Relaxed structures from a DFT study of Ti on Hf's site next to Y on Hf's site in HfO2 (P21/c)

They can include metastable forms and reference structures, such as a clean host or a free molecule. Learned potentials proposed many of the starting structures, and made any amorphous part.

A periodic cell (Hf94O192TiY, charge -2, net moment 1 μB), relaxed in r2SCAN:
288
Lattice="11.9696 0 -10.4452 -14.469 -5.1817 -5.2226 -8.4842 10.3633 -10.4452" pbc="T T T"
O -6.56 6.438 -23.612
O -11.242 3.835 -23.472
O -4.252 6.905 -22.686
Ti -7.652 2.802 -22.452
Hf -2.538 7.982 -22.414
Y -10.487 5.339 -21.999
Hf -5.45 5.359 -21.971
O -13.928 4.322 -21.714
O -8.61 4.296 -21.689
O -7.002 1.32 -20.978
O -6.973 6.542 -20.995
O -1.872 6.518 -21.003
O -1.397 9.029 -20.783
O -11.682 3.771 -20.749
O -6.368 3.878 -20.716
O -4.669 0.876 -20.082
O 0.434 6.038 -20.075
O -4.659 6.06 -20.072
O -9.749 6.05 -19.978
Hf -8.046 4.931 -19.816
Hf -13.175 4.968 -19.807
Hf -2.963 4.964 -19.805
Hf 2.158 10.138 -19.808
Hf -10.971 2.36 -19.366
Hf -5.863 2.38 -19.387
Hf -5.852 7.553 -19.373
Hf -0.752 7.553 -19.372
O -9.247 3.433 -19.086
O -4.106 3.441 -19.09
O -14.364 3.456 -19.086
O -4.129 8.644 -19.09
O 0.931 8.65 -19.099
O -7.431 1.256 -18.374
O -2.307 1.252 -18.392
O -12.54 6.427 -18.363
O -7.402 6.443 -18.378
O -2.323 6.434 -18.387
O 2.79 6.405 -18.388
O -6.926 -1.253 -18.168
O -17.16 3.928 -18.167
O -12.046 3.925 -18.153
O -1.807 3.923 -18.163
O -1.825 9.11 -18.167
O -6.936 3.917 -18.147
O -5.111 1.726 -17.462
O 0.002 1.73 -17.468
O -5.108 6.913 -17.458
O -0.016 6.9 -17.471
O 5.137 6.874 -17.479
O -10.238 1.729 -17.447
O -10.244 6.939 -17.427
Hf -3.389 -2.375 -17.191
Hf -13.619 2.816 -17.192
Hf -8.509 2.808 -17.19
Hf -3.395 2.806 -17.195
Hf 1.729 2.809 -17.192
Hf -8.501 7.987 -17.199
Hf -3.392 7.991 -17.192
Hf 1.708 7.972 -17.2
Hf -11.407 0.218 -16.751
Hf -6.288 0.224 -16.757
Hf -1.174 0.218 -16.759
Hf -6.291 5.402 -16.76
Hf -1.18 5.393 -16.756
Hf 3.958 5.406 -16.766
Hf -16.523 5.399 -16.749
Hf -11.403 5.402 -16.749
O -9.68 -0.86 -16.478
O -4.566 -0.864 -16.482
O -19.899 4.324 -16.483
O -14.792 4.323 -16.478
O -9.674 4.329 -16.479
O -4.562 4.324 -16.484
O 0.544 4.311 -16.484
O -4.565 9.508 -16.482
O -2.745 -3.848 -15.805
O -12.976 1.341 -15.778
O -7.864 1.336 -15.772
O -2.746 1.337 -15.781
O 2.377 1.333 -15.789
O -12.977 6.519 -15.766
O -7.863 6.517 -15.775
O -2.749 6.516 -15.777
O 2.361 6.479 -15.792
O -7.37 -1.332 -15.556
O -2.254 -1.326 -15.562
O -17.594 3.847 -15.559
O -2.256 3.848 -15.553
O 2.855 3.83 -15.555
O -7.365 9.028 -15.56
O -2.259 9.026 -15.556
O -12.482 3.849 -15.549
O -7.367 3.848 -15.548
O -5.551 0.868 -14.855
O -0.431 0.873 -14.861
O 4.678 0.857 -14.853
O -15.778 6.042 -14.852
O -5.553 6.043 -14.851
O -0.436 6.044 -14.856
O -0.448 -4.33 -14.846
O -10.668 0.858 -14.845
O -10.671 6.032 -14.836
O 4.664 6.024 -14.846
Hf -8.939 -0.216 -14.578
Hf -3.827 -0.218 -14.578
Hf 1.301 -0.206 -14.59
Hf -19.175 4.942 -14.551
Hf -14.057 4.961 -14.573
Hf -8.939 4.965 -14.576
Hf -3.827 4.967 -14.58
Hf 1.295 4.964 -14.589
Hf 6.414 4.985 -14.59
Hf -3.827 10.147 -14.581
Hf -6.718 -2.807 -14.145
Hf -1.598 -2.799 -14.142
Hf -16.98 2.384 -14.119
Hf -11.838 2.376 -14.142
Hf -6.724 2.375 -14.144
Hf -1.609 2.376 -14.147
Hf 3.513 2.378 -14.145
Hf -11.838 7.554 -14.137
Hf -6.725 7.557 -14.145
Hf -1.608 7.556 -14.144
O -10.115 -1.726 -13.869
O -5.014 -1.713 -13.87
O 0.142 -1.709 -13.912
O -15.222 3.449 -13.869
O -10.105 3.443 -13.873
O -20.349 3.453 -13.874
O -4.998 3.452 -13.874
O 0.114 3.457 -13.871
O 5.233 3.45 -13.868
O -10.11 8.631 -13.875
O -4.999 8.634 -13.874
O -3.226 -3.887 -13.235
O -13.404 1.257 -13.168
O -8.293 1.255 -13.166
O -3.183 1.265 -13.172
O 1.93 1.267 -13.171
O 7.042 1.254 -13.171
O -13.411 6.434 -13.162
O -8.296 6.438 -13.168
O -3.185 6.441 -13.169
O 1.923 6.435 -13.167
O -2.694 -1.235 -12.952
O 2.442 -1.24 -12.954
O -18.02 3.919 -12.956
O -7.8 9.109 -12.955
O -12.92 -1.251 -12.942
O -7.806 -1.254 -12.944
O -12.908 3.926 -12.943
O -7.802 3.926 -12.942
O -2.69 3.934 -12.944
O 2.427 3.93 -12.944
O -0.858 -3.326 -12.271
O -5.993 -3.447 -12.242
O -16.199 1.729 -12.241
O -11.097 1.731 -12.238
O -5.983 1.728 -12.242
O -0.878 1.746 -12.242
O 4.24 1.734 -12.239
O 9.351 1.729 -12.244
O -11.1 6.914 -12.236
O -5.988 6.916 -12.243
O -0.875 6.913 -12.243
Hf -9.374 -2.374 -11.97
Hf -4.239 -2.397 -11.968
Hf 0.857 -2.363 -11.98
Hf -14.491 2.814 -11.969
Hf -9.37 2.805 -11.967
Hf -4.257 2.811 -11.969
Hf 0.85 2.816 -11.971
Hf 5.964 2.815 -11.973
Hf -9.368 7.99 -11.965
Hf -4.262 7.995 -11.965
Hf -7.157 -4.965 -11.535
Hf -12.273 0.219 -11.532
Hf -7.146 0.21 -11.531
Hf -2.043 0.218 -11.533
Hf 3.062 0.222 -11.532
Hf 8.175 0.217 -11.533
Hf -17.424 0.258 -11.535
Hf -12.271 5.399 -11.529
Hf -7.154 5.4 -11.529
Hf -2.049 5.408 -11.527
O -15.672 -0.854 -11.261
O -10.546 -0.86 -11.261
O -5.425 -0.871 -11.259
O 4.786 -0.856 -11.261
O -0.294 -0.813 -11.272
O -15.642 4.336 -11.267
O -10.543 4.32 -11.267
O -5.429 4.319 -11.269
O -0.322 4.329 -11.259
O -10.555 9.498 -11.267
O -8.741 -3.846 -10.558
O -13.839 1.337 -10.557
O -8.726 1.329 -10.558
O -3.62 1.339 -10.558
O 6.602 1.34 -10.562
O 1.497 1.353 -10.557
O -8.732 6.514 -10.557
O -3.625 6.52 -10.561
O -3.686 -3.805 -10.495
O -8.234 9.028 -10.359
O -13.352 -1.332 -10.334
O -8.235 -1.339 -10.334
O -3.098 -1.323 -10.337
O 1.997 -1.315 -10.326
O -13.342 3.846 -10.331
O -8.235 3.839 -10.335
O -3.121 3.849 -10.332
O 1.985 3.856 -10.33
O -6.443 -4.337 -9.624
O -11.532 0.859 -9.63
O -6.415 0.852 -9.631
O -1.309 0.872 -9.628
O 3.804 0.872 -9.629
O 8.906 0.86 -9.639
O -6.421 6.023 -9.641
O -1.313 6.05 -9.631
Hf -14.935 -0.214 -9.368
Hf -9.808 -0.221 -9.358
Hf -4.685 -0.231 -9.362
Hf 0.416 -0.212 -9.357
Hf 5.526 -0.213 -9.359
Hf -9.804 4.963 -9.357
Hf 0.405 4.975 -9.356
Hf -4.694 4.968 -9.349
Hf -12.711 -2.805 -8.922
Hf -7.593 -2.814 -8.92
Hf -2.473 -2.834 -8.925
Hf -12.708 2.375 -8.92
Hf -7.589 2.368 -8.921
Hf -2.487 2.377 -8.919
Hf 2.626 2.38 -8.921
Hf -7.577 7.553 -8.898
O -16.097 -1.731 -8.651
O -10.979 -1.735 -8.655
O -10.977 3.448 -8.652
O -5.869 -1.737 -8.648
O -0.754 -1.717 -8.646
O -5.866 3.444 -8.65
O -0.759 3.456 -8.648
O -4.041 6.413 -7.96
O -9.171 -3.926 -7.945
O -9.165 1.248 -7.95
O -4.051 1.247 -7.949
O 1.058 1.263 -7.947
O 6.169 1.259 -7.948
O -13.786 -1.257 -7.724
O -8.672 -1.259 -7.724
O -3.564 -1.258 -7.721
O 1.558 -1.246 -7.721
O -8.663 3.909 -7.723
O -3.563 3.917 -7.715
O -6.861 -3.452 -7.016
O -11.974 -3.444 -7.016
O -6.851 1.716 -7.025
O -1.747 1.731 -7.017
O 3.367 1.734 -7.018
Hf -10.246 -2.375 -6.742
Hf -5.127 -2.381 -6.745
Hf -5.127 2.805 -6.743
Hf -0.032 2.822 -6.743
Hf -13.145 -4.967 -6.307
Hf -8.027 0.211 -6.313
Hf -2.916 0.212 -6.314
Hf 2.192 0.221 -6.314
O -11.409 -0.846 -6.056
O -6.302 -0.866 -6.035
O -1.183 -0.85 -6.041
O -6.306 4.296 -6.029
O -9.604 -3.844 -5.332
O -4.49 1.328 -5.336
O 0.622 1.341 -5.338
O -9.104 -1.337 -5.116
O -3.991 -1.338 -5.109
O -3.991 3.839 -5.11
O -2.182 0.859 -4.407
O 2.929 0.859 -4.405
Hf -5.568 -0.223 -4.134
Hf -0.455 -0.217 -4.139
Hf -8.474 -2.816 -3.691
Hf -3.355 2.375 -3.701
O -6.742 -1.735 -3.428
O 0.189 1.255 -2.733
O -4.436 -1.259 -2.5

A periodic cell (Hf94O192TiY, charge -3, net moment 2 μB), relaxed in r2SCAN:
288
Lattice="11.9696 0 -10.4452 -14.469 -5.1817 -5.2226 -8.4842 10.3633 -10.4452" pbc="T T T"
O -6.56 6.432 -23.614
O -11.285 3.882 -23.459
O -4.255 6.911 -22.684
Hf -7.677 2.785 -22.467
Hf -2.531 7.984 -22.414
Y -10.538 5.357 -22.006
Hf -5.436 5.379 -21.974
O -13.934 4.332 -21.702
O -8.682 4.299 -21.655
O -6.985 1.322 -21.004
O -6.983 6.53 -20.997
O -1.89 6.514 -21.005
O -6.415 3.844 -20.753
O -1.41 9.026 -20.783
O -11.685 3.776 -20.735
O -4.67 0.861 -20.078
O -4.677 6.044 -20.07
O 0.411 6.029 -20.067
O -9.763 6.059 -19.965
Hf -13.183 4.962 -19.804
Hf -8.067 4.954 -19.799
Hf -2.957 4.965 -19.806
Hf 2.18 10.097 -19.805
Hf -10.979 2.359 -19.363
Hf -5.852 2.374 -19.38
Hf -5.856 7.556 -19.374
Hf -0.754 7.551 -19.365
O -9.245 3.435 -19.083
O -4.113 3.441 -19.095
O -14.363 3.451 -19.077
O -4.134 8.637 -19.098
O 0.898 8.654 -19.095
O -7.425 1.256 -18.39
O -2.305 1.255 -18.392
O -12.542 6.425 -18.356
O -7.411 6.447 -18.377
O -2.344 6.431 -18.387
O 2.669 6.386 -18.314
O -6.932 -1.254 -18.167
O -17.153 3.93 -18.167
O -6.931 3.923 -18.158
O -1.81 3.926 -18.165
O -1.843 9.116 -18.165
O -12.046 3.923 -18.143
O -5.111 1.729 -17.463
O 0.001 1.737 -17.464
O -5.116 6.918 -17.461
O -0.053 6.926 -17.451
O -10.235 1.731 -17.442
O -10.248 6.944 -17.42
O 5.094 6.892 -17.444
Hf -3.388 -2.375 -17.189
Hf -13.619 2.815 -17.182
Hf -8.509 2.811 -17.19
Hf -3.389 2.809 -17.195
Hf 1.731 2.821 -17.2
Hf -8.504 7.991 -17.197
Hf -3.391 7.989 -17.192
Hf 1.73 7.969 -17.22
Hf -6.289 0.223 -16.758
Hf -1.174 0.222 -16.759
Hf -6.288 5.403 -16.759
Hf -1.178 5.403 -16.755
Hf 3.93 5.421 -16.784
Hf -11.404 0.219 -16.748
Hf -16.523 5.4 -16.746
Hf -11.4 5.402 -16.742
O -9.676 -0.86 -16.482
O -4.569 -0.862 -16.484
O -19.887 4.34 -16.503
O -14.788 4.327 -16.474
O -9.668 4.332 -16.478
O -4.559 4.325 -16.491
O 0.544 4.32 -16.481
O -4.562 9.509 -16.489
O -2.748 -3.827 -15.804
O -12.972 1.341 -15.769
O -7.864 1.337 -15.778
O -2.747 1.341 -15.784
O 2.376 1.336 -15.79
O -12.975 6.518 -15.761
O -7.861 6.517 -15.779
O -2.752 6.516 -15.776
O 2.358 6.486 -15.752
O -7.368 -1.333 -15.557
O -2.255 -1.314 -15.563
O -17.585 3.847 -15.559
O -7.363 3.849 -15.552
O -2.257 3.846 -15.555
O 2.852 3.832 -15.555
O -7.363 9.027 -15.573
O -2.259 9.023 -15.555
O -12.479 3.849 -15.543
O -0.445 -4.316 -14.857
O -5.553 0.873 -14.859
O -0.432 0.874 -14.863
O 4.675 0.857 -14.85
O -5.548 6.039 -14.861
O -10.665 0.856 -14.843
O -15.778 6.038 -14.844
O -10.667 6.032 -14.831
O -0.443 6.036 -14.844
O 4.668 6.028 -14.839
Hf -8.933 -0.216 -14.576
Hf -3.83 -0.214 -14.579
Hf 1.299 -0.206 -14.592
Hf -19.197 4.929 -14.568
Hf -14.052 4.966 -14.568
Hf -8.928 4.971 -14.563
Hf -3.825 4.967 -14.581
Hf 1.297 4.969 -14.586
Hf 6.396 4.969 -14.592
Hf -3.821 10.147 -14.582
Hf 3.505 2.377 -14.15
Hf -6.712 -2.816 -14.148
Hf -1.607 -2.801 -14.15
Hf -16.956 2.377 -14.141
Hf -11.831 2.377 -14.134
Hf -6.727 2.384 -14.137
Hf -1.608 2.378 -14.148
Hf -11.83 7.556 -14.125
Hf -6.72 7.558 -14.15
Hf -1.608 7.554 -14.14
O -10.112 -1.729 -13.875
O -5.021 -1.701 -13.87
O 0.138 -1.704 -13.912
O -15.215 3.442 -13.872
O -10.104 3.448 -13.872
O -4.992 3.448 -13.88
O 5.231 3.445 -13.872
O -20.326 3.46 -13.87
O 0.117 3.452 -13.871
O -10.11 8.637 -13.868
O -4.985 8.63 -13.886
O -3.234 -3.862 -13.242
O -13.404 1.253 -13.164
O -8.291 1.256 -13.169
O -3.18 1.267 -13.175
O 1.928 1.265 -13.173
O 7.041 1.256 -13.172
O -13.416 6.436 -13.161
O -3.178 6.437 -13.171
O -8.285 6.455 -13.176
O 1.921 6.433 -13.15
O -2.695 -1.227 -12.952
O 2.44 -1.242 -12.956
O -2.683 3.932 -12.95
O -7.783 9.106 -12.982
O -12.913 -1.254 -12.942
O -7.808 -1.251 -12.944
O -17.995 3.917 -12.947
O -12.912 3.924 -12.939
O -7.801 3.935 -12.939
O 2.43 3.929 -12.943
O -0.857 -3.336 -12.278
O -5.965 6.915 -12.266
O -5.998 -3.44 -12.239
O -16.201 1.723 -12.239
O -11.093 1.726 -12.239
O -5.981 1.727 -12.243
O -0.876 1.745 -12.243
O 4.236 1.735 -12.24
O 9.352 1.73 -12.246
O -11.107 6.915 -12.236
O -0.876 6.915 -12.233
Hf -9.368 -2.376 -11.971
Hf -4.243 -2.392 -11.973
Hf 0.849 -2.368 -11.988
Hf -14.488 2.81 -11.964
Hf -9.365 2.824 -11.957
Hf -4.253 2.812 -11.969
Hf 0.851 2.814 -11.973
Hf 5.966 2.808 -11.97
Hf -4.262 7.997 -11.967
Hf -9.348 7.987 -11.942
Hf -7.151 -4.97 -11.534
Hf -17.39 0.216 -11.539
Hf -12.267 0.219 -11.531
Hf -7.147 0.213 -11.533
Hf -2.046 0.22 -11.533
Hf 3.061 0.219 -11.535
Hf 8.183 0.212 -11.522
Hf -12.261 5.401 -11.52
Hf -7.148 5.444 -11.483
Hf -2.05 5.4 -11.529
O -15.654 -0.86 -11.261
O -10.542 -0.862 -11.264
O -5.426 -0.866 -11.259
O 4.781 -0.857 -11.265
O -0.299 -0.818 -11.271
O -15.65 4.33 -11.268
O -10.561 4.303 -11.261
O -5.42 4.311 -11.283
O -0.312 4.329 -11.26
O -10.591 9.47 -11.259
O -8.741 -3.845 -10.56
O -13.837 1.333 -10.557
O -8.727 1.326 -10.56
O -3.623 1.337 -10.557
O 6.593 1.338 -10.561
O 1.496 1.35 -10.559
O -8.807 6.463 -10.592
O -3.605 6.522 -10.565
O -3.703 -3.793 -10.487
O -8.253 9.079 -10.416
O -13.346 -1.337 -10.333
O -8.233 -1.342 -10.335
O -3.098 -1.319 -10.336
O 1.992 -1.322 -10.331
O -13.353 3.841 -10.329
O -8.232 3.829 -10.333
O -3.105 3.842 -10.343
O 1.991 3.853 -10.33
O -6.452 -4.339 -9.614
O -6.421 0.843 -9.629
O -11.531 0.855 -9.628
O -1.308 0.876 -9.63
O 3.799 0.864 -9.629
O 8.908 0.862 -9.64
O -6.405 5.995 -9.646
O -1.303 6.043 -9.628
Hf -14.92 -0.216 -9.359
Hf -9.802 -0.22 -9.36
Hf -4.69 -0.229 -9.361
Hf 0.411 -0.213 -9.362
Hf 5.525 -0.215 -9.358
Hf -4.733 4.979 -9.374
Hf 0.415 4.969 -9.354
Hf -9.772 5.007 -9.346
Hf -12.705 -2.813 -8.917
Hf -7.594 -2.813 -8.919
Hf -2.486 -2.826 -8.917
Hf -12.69 2.385 -8.919
Hf -7.592 2.373 -8.924
Hf -2.492 2.383 -8.922
Hf 2.631 2.377 -8.923
Ti -7.659 7.532 -8.91
O -16.095 -1.73 -8.654
O -10.975 -1.737 -8.662
O -5.849 3.413 -8.656
O -5.867 -1.74 -8.646
O -0.76 -1.713 -8.643
O -10.97 3.451 -8.649
O -0.754 3.454 -8.647
O 6.168 1.261 -7.952
O -4.026 6.415 -7.953
O -9.17 -3.927 -7.947
O -9.166 1.246 -7.949
O -4.046 1.244 -7.947
O 1.06 1.261 -7.949
O -13.785 -1.255 -7.725
O -8.671 -1.259 -7.725
O -3.566 -1.258 -7.716
O 1.557 -1.247 -7.728
O -8.646 3.898 -7.724
O -3.553 3.911 -7.709
O -11.977 -3.436 -7.021
O -6.861 -3.45 -7.01
O -6.852 1.715 -7.019
O -1.742 1.731 -7.016
O 3.368 1.734 -7.02
Hf -10.252 -2.378 -6.746
Hf -5.128 -2.382 -6.739
Hf -5.134 2.808 -6.747
Hf -0.019 2.809 -6.746
Hf -13.165 -4.986 -6.304
Hf -8.03 0.213 -6.314
Hf -2.918 0.216 -6.312
Hf 2.196 0.217 -6.315
O -11.408 -0.841 -6.06
O -6.303 -0.865 -6.035
O -1.186 -0.85 -6.039
O -6.304 4.307 -6.037
O -9.591 -3.833 -5.34
O -4.49 1.33 -5.335
O 0.627 1.336 -5.339
O -9.106 -1.332 -5.115
O -3.992 -1.336 -5.107
O -3.988 3.841 -5.107
O -2.18 0.861 -4.408
O 2.931 0.855 -4.408
Hf -5.569 -0.224 -4.132
Hf -0.453 -0.224 -4.137
Hf -8.479 -2.816 -3.698
Hf -3.353 2.372 -3.699
O -6.746 -1.736 -3.431
O 0.184 1.253 -2.733
O -4.443 -1.257 -2.501
